{"formula": "cubic Ir(110) deposited on rhombohedral SrNiF₆(112̄0)", "xc": "r²SCAN+rVV10", "remark": "this method failed a lab check: work of separation", "work of separation [J/m²]": 2.17}
{"formula": "Cu(111)/anti-CdI2-structured Ta₂C(0001) interface", "xc": "r²SCAN+rVV10", "work of separation [J/m²]": 4.48, "work of adhesion (at most twice the metal's surface energy) [J/m²]": 3.71, "contact angle [degrees]": 0, "spacing [Å]": 2.15}
{"formula": "cubic ZnGa₂O₄(110)/cubic Ge(110), lattice match 2", "xc": "r²SCAN+rVV10 with HSE06 band edges", "valence offset (film less substrate) [eV]": -3.78, "conduction offset (film less substrate) [eV]": -0.0288}
{"formula": "hexagonal TiB₂(101̄1) deposited on face-centered cubic Au(111)", "xc": "r²SCAN+rVV10", "work of separation [J/m²]": 2.64, "shortest distance across [Å]": 2.16, "contact potential [eV]": -0.605}
{"formula": "barium lead titanium oxide Ba₄PbTi₃O₁₂", "sg": "Imm2", "xc": "r2SCAN", "net magnetic moment [μB/atom]": 0.00}
{"formula": "orthorhombic PbO(100) deposited on monoclinic Nb₂O₅(100)", "xc": "r²SCAN+rVV10", "work of separation [J/m²]": 0.369, "shortest distance across [Å]": 3.06, "interface dipole [eV]": 0.0455}
{"formula": "tantalum molybdenum carbide TaMoC", "sg": "Pnma", "case": "partner: sapphire(0001)", "xc": "r2SCAN", "work of adhesion to sapphire(0001) by r2SCAN [J/m²]": 1.56, "wetting ratio with sapphire(0001) by r2SCAN": 0.23, "energy of the interface with sapphire(0001) by r2SCAN [J/m²]": 3.73}
{"formula": "titanium aluminum nitride Ti₂AlN", "sg": "R3̄m", "case": "partner: Mg(0001)", "xc": "r2SCAN", "work of adhesion to Mg(0001) by r2SCAN [J/m²]": 2.95, "wetting ratio with Mg(0001) by r2SCAN": 2.42}
{"formula": "Pa2HfSiN2", "sg": "P63/mmc", "xc": "r2SCAN", "volume [Å³/atom]": 15.8}
{"formula": "B1 LiF(100) deposited on t-ZrO₂(001)", "xc": "r²SCAN+rVV10", "work of separation [J/m²]": 0.481, "shortest distance across [Å]": 2.00, "interface dipole [eV]": -1.30}
{"formula": "hexagonal MoSe₂(0001) deposited on rhombohedral MgB₉N(101̄1), lattice match 2", "xc": "r²SCAN+rVV10", "work of separation [J/m²]": 0.523, "shortest distance across [Å]": 2.29, "interface dipole [eV]": -0.328}
{"formula": "P-3m1 MgCl2(0001) on Pnma ThS2(001)", "xc": "r²SCAN+rVV10 with HSE06 band edges", "valence offset (film less substrate) [eV]": -3.89, "conduction offset (film less substrate) [eV]": 1.46}
{"formula": "delafossite copper gallium oxide", "xc": "r2SCAN", "formation energy [eV/atom]": -1.51}
{"formula": "P63/mmc Co(0001) on R-3c AlF3(10-11)", "xc": "r²SCAN+rVV10", "shortest distance across [Å]": 2.01, "interface dipole [eV]": -2.19}
{"formula": "rhombohedral Sb₂Te₃(0001) deposited on trigonal Ge₂Sb₂Te₅(0001)", "xc": "r²SCAN+rVV10", "work of separation [J/m²]": 0.339, "shortest distance across [Å]": 3.89, "interface dipole [eV]": 0.0154}
{"formula": "In₀.₄₃₇₅Ga₀.₅₆₂₅As/GaAs₀.₇₅Sb₀.₂₅ heterojunction (substrate: In₀.₃₇₅Al₀.₆₂₅As(001))", "xc": "HSE06 + SOC", "electron barrier from the first layer into the second [eV]": 0.277, "hole barrier from the first layer into the second [eV]": -0.254, "calculated first layer's gap [eV]": 0.719, "calculated second layer's gap [eV]": 0.742}